Computed values

Task: estimate the DFT-PBEsol result for a (001) slab of YAgS2 (yttrium silver sulfide) (P-421m) (8.2 Å thick film).
Answer: E_surf 0.54 J m⁻²

Q: What does DFT-r2SCAN give for a (110) slab of KNa2Sb (potassium sodium antimonide) (Fm-3m) (5.4 Å thick film)?
A: The E_surf is 0.32 J m⁻².

Q: What does r²SCAN+SOC give for a (100) slab of Zr-In-Ga compound ZrIn2Ga (I4/mmm) (6.1 Å thick film) (remark: doubtful: it includes the strain energy of another functional's geometry)?
A: The E_surf is 1.30 J m⁻².

Task: estimate the r²SCAN+rVV10 result for a (110) slab of M-yttrium tantalate (C2/c) (4.7 Å thick film).
Answer: E_surf 1.40 J m⁻²

Task: estimate the DFT-PBEsol result for a (010) slab of Cu-Zn-Al compound Cu6Zn5Al (Cmmm) (12.6 Å thick film).
Answer: E_surf 1.41 J m⁻²

Task: estimate the DFT-HSE06 result for a (100) slab of Au-Ag compound AuAg2 (Immm) (7.1 Å thick film) (remark: doubtful: it includes the strain energy of another functional's geometry).
Answer: E_surf 0.98 J m⁻²

Q: What does SevenNet-l3i5 (machine-learned potential) give for a (10-11) slab of KRuO3 (potassium ruthenium oxide) (R-3m) (4.5 Å thick film)?
A: The E_surf is 0.20 J m⁻².

Task: estimate the PET-OMAD-S (machine-learned potential) result for a (110) slab of V-W compound VW (P4/nmm) (8.7 Å thick film).
Answer: E_surf 3.14 J m⁻²